DFT results

A (110)-oriented surface of Pt4Cu (space group I4/m, no. 87) (8.6 Å slab) was studied in r2SCAN+SOC (remark: doubtful: it includes the strain energy of another functional's geometry), where its surface energy per unit area equals 2.31 J/m^2.